Calculated properties

Calculations on wurtzite CdSe (P = 1 GPa) with revPBE yield an effective mass of electrons of 0.07 m_0. In experiments on CdSe (wurtzite, P63mc) at ambient pressure, the electron mass is 0.13 m_e (300 K).